Simulation summary

1. HBr* → Br* + H* on Br-precovered Mo(321) (7.2 Br atoms/nm²), 1.11 nm² cell: optB88-vdW//rev-vdW-DF2 (remark: the same calculation in rev-vdW-DF2 missed its lab check on clean surfaces' barriers; any barrier to entering the layer is left out; the saddle is mainly another motion than the bond's breaking) energy of the transition state relative to the gas-phase reactant -0.16 eV
2. reaction Ru(Me-amd)2(CO)2* → Ru(Me-amd)2(CO)* + CO* on Ru(10-15) precovered with 1.8 Me-amd per nm², 1.69 nm² cell, Me-amd: N,N'-dimethylacetamidinate: RPBE//rev-vdW-DF2 (remark: any barrier to entering the layer is left out) energy of the transition state relative to the gas-phase reactant 1.70 eV